Computed values

WMo [Imma], (001) surface, 17.8 Å film by LDA (VWN) => mean density of states in a window of roughly ±0.2 eV centred on E<sub>F</sub> 0.646 states/eV per atom
(110)-oriented tetragonal TiTaRu<sub>2</sub> surface [P4/mmm, No. 123], 4.3 Å film by PBEsol (remark: doubtful) => mean density of states in a window of roughly ±0.2 eV centred on E<sub>F</sub> 0.803 states/eV per atom
(110)-oriented tetragonal Zr<sub>2</sub>CN surface [P4/mmm, No. 123], 11.6 Å film by PBE => mean density of states in a window of roughly ±0.2 eV centred on E<sub>F</sub> 0.246 states/eV per atom
monoclinic MnCo<sub>2</sub>O<sub>6</sub> [C2/m, No. 12], two-dimensional crystal, 2 layers by PBE+D3(BJ) => mean density of states in a window of roughly ±0.2 eV centred on E<sub>F</sub> 0.748 states/eV per atom, spin polarization near E<sub>F</sub> -41.19 %, maximum spin magnetic moment on a single atom 2.668 μB
(110)-oriented half-Heusler LuAuSn surface, 7.0 Å film by PBE => mean density of states in a window of roughly ±0.2 eV centred on E<sub>F</sub> 0.928 states/eV per atom
CoCu [P-3m1], (10-10) surface, 6.4 Å film by PBEsol => mean density of states in a window of roughly ±0.2 eV centred on E<sub>F</sub> 0.808 states/eV per atom, spin polarization near E<sub>F</sub> -58.37 %, maximum spin magnetic moment on a single atom 1.734 μB
hcp Fe [P63/mmc] by PBE => mean density of states in a window of roughly ±0.2 eV centred on E<sub>F</sub> 1.283 states/eV per atom, average Fermi velocity 3.573 10⁵ m/s
(110)-oriented monoclinic TiAl<sub>4</sub> surface [C2/m, No. 12], 9.0 Å film by PBE => mean density of states in a window of roughly ±0.2 eV centred on E<sub>F</sub> 0.668 states/eV per atom
(10-10)-oriented hexagonal Laves phase YOs<sub>2</sub> surface, 13.6 Å film by r2SCAN => mean density of states in a window of roughly ±0.2 eV centred on E<sub>F</sub> 1.096 states/eV per atom
cubic wolfram (W) [Im-3m, No. 229], (110) surface, 9.0 Å film by PBE => mean density of states in a window of roughly ±0.2 eV centred on E<sub>F</sub> 0.761 states/eV per atom
(100)-oriented orthorhombic PdNiGe<sub>2</sub> surface [Pmn2<sub>1</sub>, No. 31], 5.4 Å film by PW91 => mean density of states in a window of roughly ±0.2 eV centred on E<sub>F</sub> 0.447 states/eV per atom
Ti2ZrCN2 [P3m1] by PBEsol => mean density of states in a window of roughly ±0.2 eV centred on E<sub>F</sub> 0.370 states/eV per atom